First-principles data

Compound  System  Theory  Remark  ⁶⁹Ga quadrupolar coupling constant CQ [MHz]
GaN  iron-for-gallium substitution paired with a magnesium-for-gallium substitution, charge 0, spin 2, about Cs symmetry, nucleus: Ga with 4 N at 1.91 to 1.98 Å, 3.21 Å from the atom with the most spin, mean of 2 alike  r²SCAN on HSE06 geometries  the sign means little, as η is near 1  12.0